* bare Cu(100) surface, ordered monolayer of the amine C18H39N (R-NH2 → RNH2*, R = octadecyl), 4.51 × 10¹⁴ molecules/cm², 2 per cell: optB88-vdW on rev-vdW-DF2 geometries (remark: not checked against measurements; noisy by about 0.05 eV) surface work function prior to functionalisation 4.83 eV